Computed values

isolated system of one neutral fluorine atom and one neutral nickel atom, lowest electronic state found, head-on collision, by centre-of-mass energy | scalar-relativistic CCSD(T) (remark: not checked against measurements) | turning-point distance for a collision energy of 1000 eV 0.3955 Å | turning-point distance for a collision energy of 3000 eV 0.2521 Å
gas-phase reaction Ni(EtCp)2 → Ni(EtCp)(CH3) + cyclo[C(CH2)CHCHCHCH] | transition-state theory on ωB97M(2)//PBE0-D3(BJ) with Lindemann falloff (remark: the same calculation in ωB97M-V missed its lab check on main-group rates; the saddle lies below the separated products; a bond opens before this saddle, over an unknown barrier) | log10 of the upper limit to the rate constant in s⁻¹ at 300 °C in 100 Pa of N2 -12.5
gaseous SiF(OEt), name: ethoxofluorosilicon | ωB97M-V//ωB97X-D3(BJ) | energy change on structural relaxation of the cation after vertical ionization -0.67 eV
MoOCl3 + Si2H6 → MoH(O)Cl2 + SiH3SiH2Cl (gas-phase ligand exchange) | CCSD(T)//ωB97X-D3(BJ) (remark: not checked against measurements) | ΔH of reaction at 298 K 0.6 kJ mol⁻¹
amorphous InGaZnO4 (cooled at 3 K/ps), O atom (bonded to 1 In and 2 Ga; 3.33 Å from the defect) at interstitial H (charge -1; as a hydroxyl; nearest metals Zn at 2.4 Å, Ga at 2.5 Å, In at 2.6 Å, In at 2.7 Å and Zn at 3.0 Å) | r2SCAN (remark: such values missed their lab check; a learned potential made the glass; it may ionize in a larger cell; metals trap two of the electrons, and in HSE06 such forms are almost never as stable as charge +1; includes a lasting rearrangement of the glass) | nuclear quadrupole coupling constant C_Q of ¹⁷O 4.70 MHz | quadrupolar asymmetry parameter ηQ 0.52
amorphous InGaZnO_x (In/Ga/Zn molar ratio 3/2/1), Zn atom (bonded to 4 O; 3.89 Å from the defect) at an O vacancy holding one H (charge +1; as H on metal; the missing O was bonded to 2 In and 1 Zn; nearest metals In at 1.9 Å, Zn at 2.3 Å, In at 2.6 Å, Ga at 2.9 Å and Ga at 3.3 Å) | r2SCAN (remark: not checked against measurements; a learned potential made the glass; includes a lasting rearrangement of the glass; without the cell's charged background, about 0.2 eV higher per unit of positive charge; with the core hole its sign may differ) | Zn 1s BE shift (initial state only) vs. mean Zn BE of the defect-free film 0.68 eV | Zn 1s binding energy shift without final-state effects, relative to the same atom in the absence of the defect 0.17 eV
gas-phase dissociative electron attachment e⁻ + Mo(iPr)F5 → Mo(iPr)F4⁻ + F | ωB97M-V//ωB97X-D3(BJ) (remark: not checked against measurements) | thermodynamic threshold energy at 0 K 0.50 eV
a-Si3N4 slab terminated by NH2 (4.3 nm⁻²) and NH (4.3 nm⁻²), reaction N-H* + Ru(EtCp)2 → N-Ru(EtCp)* + EtCpH (Ru(EtCp)2 = bis(ethylcyclopentadienyl)ruthenium) at a full inhibitor layer of dichlorodimethylsilane (bound by SiMe2Cl2 + H* → SiC2H6Cl* + HCl; 2.6 per nm²), 1.16 nm² cell | r2SCAN+rVV10 (remark: not checked against measurements; a higher saddle may lie on the way; an unconfirmed saddle; its edge-sharing tetrahedra may be unusually reactive; one patch of a glass that a learned potential made; the slab has a lower form) | ΔETS (vs. separated reactants) 3.41 eV | activation energy from the adsorbed state 4.22 eV | increase in TS energy caused by the inhibitor, relative to the uninhibited surface, each at its best site 1.79 eV